Calculated properties

r2SCAN meta-GGA gives hexagonal NbPtAl in P6₃/mmc, No. 194 an energy of formation of -0.8 eV per atom. r2SCAN meta-GGA gives cubic Ru₂TaSi in Fm-3m, No. 225 a spin polarisation of the current, negative for the minority spin of 44 %. r2SCAN meta-GGA predicts that the trigonal LiPb₃SiSe₄Br₃ (11-20) surface in P3m1, No. 156 has an ionization potential of 5.8 eV. r2SCAN meta-GGA gives rhombohedral BaNb₃O₆ in R32, No. 155 a shear modulus of 64 GPa and a Young's modulus of 165 GPa. r2SCAN meta-GGA gives orthorhombic perovskite YGaO₃ a static permittivity of 19. r²SCAN+rVV10, against HSE06's band edges gives the point defect Hᵢ in trigonal TmCu₃I₃Cl₃ in P-31m, No. 162 (remark: 4f levels left out) a defect's donor level, below the conduction-band bottom of 2.48 eV, a defect's acceptor level, above the valence-band top of 0.61 eV and a defect's deepest level, from the nearer band edge of 0.61 eV. r2SCAN meta-GGA predicts that monoclinic Co₃Ir in C2/m, No. 12 has a largest atomic moment of 2.04 μB, a magnetisation of 1.51 T, a size of the spin polarisation at Fermi level of 59 % and a lead of parallel spins over the best other order of 43 meV per magnetic atom. r2SCAN meta-GGA gives the monoclinic Zn₂Be₃Si₅N₁₀ (120) surface in Pc, No. 7 a surface energy of 2.3 J/m². r²SCAN+rVV10 predicts that trigonal InGaHf₂Se₆ in P3m1, No. 156 has a volume of 26 Å³ per atom. r2SCAN meta-GGA gives orthorhombic Cu₅MnSe₄ in Imma, No. 74 an energy of formation of -0.3 eV per atom. r²SCAN+rVV10 predicts that orthorhombic Ba₃Zr₂S₇ in Cmcm, No. 63 has a mean surface energy of the equilibrium shape of 0.64 J/m², a flatness of the equilibrium shape of 1.05, an elongation of the equilibrium shape of 1.1, a sphericity of the equilibrium shape of 0.89 and a formation energy of a 5 nm particle of -2.023 eV per atom. r2SCAN meta-GGA predicts that orthorhombic LiGaAlSbO₆ in Pna2₁, No. 33 has an energy of formation of -2.2 eV per atom.